Simulation summary

crystal	space group	theory	remark	energy of mixing from Mg5Al3 and Mg5Zn3 in the Amm2 structure [meV/atom]
orthorhombic Mg-Al-Zn compound Mg₅Al₂Zn	Amm2, No. 38	DFT-PBE	doubtful	8.464